Computed values

At the HISS level, ZnLuGaSe2STe [P1] (remark: without LO-TO splitting) shows a highest-frequency Γ mode without LO–TO splitting of 341 cm⁻¹.
According to HSE06, Mg4NiGa [I422] (remark: without LO-TO splitting) has a highest-frequency Γ mode without LO–TO splitting of 291 cm⁻¹.
At the HSE06 level, MgIn2SnN4 [I-42m] (remark: without LO-TO splitting) shows a highest-frequency Γ mode without LO–TO splitting of 648 cm⁻¹.
At the r²SCAN level, CsLaO2 [R3m] (remark: without LO-TO splitting) shows a highest-frequency Γ mode without LO–TO splitting of 413 cm⁻¹.
According to r²SCAN, ordered Hf0.5Ti0.5O2 [P2/c] (remark: without LO-TO splitting) has a highest-frequency Γ mode without LO–TO splitting of 822 cm⁻¹.
According to PET-OMat-S (machine-learned potential), RuNi2Cu [P-6m2] ((11-20) plane strained biaxially by +1%, remaining dimensions unchanged) (remark: without LO-TO splitting) has a highest-frequency Γ mode without LO–TO splitting of 258 cm⁻¹.
According to HSE06, Ga3B4P7 [I-4m2] (at a pressure of 1.5 GPa) (remark: without LO-TO splitting) has a highest-frequency Γ mode without LO–TO splitting of 746 cm⁻¹.
According to r²SCAN, TaNbC [Fmmm] (remark: without LO-TO splitting) has a highest-frequency Γ mode without LO–TO splitting of 518 cm⁻¹.
At the PBEsol level, Hf5Cr [P4/mmm] (remark: without LO-TO splitting) shows a highest-frequency Γ mode without LO–TO splitting of 186 cm⁻¹.
At the LDA level, LaCu2InO4 [P-3m1] (remark: without LO-TO splitting) shows a highest-frequency Γ mode without LO–TO splitting of 729 cm⁻¹.
At the HSE06 level, WNi2 [Immm] (remark: without LO-TO splitting) shows a highest-frequency Γ mode without LO–TO splitting of 274 cm⁻¹.
At the r²SCAN level, Ga2AlAs3 [P3m1] (remark: without LO-TO splitting) shows a highest-frequency Γ mode without LO–TO splitting of 370 cm⁻¹.
At the HISS level, Li2AlBSe4 [I-4] (remark: without LO-TO splitting) shows a highest-frequency Γ mode without LO–TO splitting of 603 cm⁻¹.
According to PET-OMat-S+D3(BJ) (machine-learned potential), Ga3AlN2P2 [Cm] (+1.5% [010] uniaxial strain) (remark: without LO-TO splitting) has a highest-frequency Γ mode without LO–TO splitting of 566 cm⁻¹.
At the PET-MAD-S 1.6 (machine-learned potential) level, YMoC2 [P63/mmc] (remark: without LO-TO splitting) shows a highest-frequency Γ mode without LO–TO splitting of 604 cm⁻¹.
According to EAM (force field), PtAgCu2 [Cmmm] (remark: doubtful: it relaxed to a cell whose proportions differ from the given one's by over 8%; without LO-TO splitting) has a highest-frequency Γ mode without LO–TO splitting of 250 cm⁻¹.
At the PBEsol level, CsBaN3O6 [R3] (in the CsCaN3O6 lattice) (remark: without LO-TO splitting) shows a highest-frequency Γ mode without LO–TO splitting of 1371 cm⁻¹.
At the r²SCAN level, TiHg2Cu3 [P-3m1] (remark: without LO-TO splitting) shows a highest-frequency Γ mode without LO–TO splitting of 218 cm⁻¹.
At the r²SCAN level, ZrRhPdAg [Pmmm] (remark: without LO-TO splitting) shows a highest-frequency Γ mode without LO–TO splitting of 209 cm⁻¹.
At the PBEsol level, Ga2Al3PBi4 [R3m] (remark: without LO-TO splitting) shows a highest-frequency Γ mode without LO–TO splitting of 398 cm⁻¹.
According to r2SCAN+D3(BJ), PdSnS4 [C2/m] (remark: without LO-TO splitting) has a highest-frequency Γ mode without LO–TO splitting of 342 cm⁻¹.
According to PBEsol, InAl5P4As2 [P3m1] (in the InAl5P4Sb2 lattice) (remark: without LO-TO splitting) has a highest-frequency Γ mode without LO–TO splitting of 421 cm⁻¹.
According to MACE-MPA-0 (machine-learned potential), Al4N3P [P3m1] (in the Ga4N3P lattice) (remark: without LO-TO splitting) has a highest-frequency Γ mode without LO–TO splitting of 709 cm⁻¹.
According to r²SCAN, Li2LaAlO4 [I-42m] (+2.4% equibiaxial strain in (110)) (remark: without LO-TO splitting) has a highest-frequency Γ mode without LO–TO splitting of 684 cm⁻¹.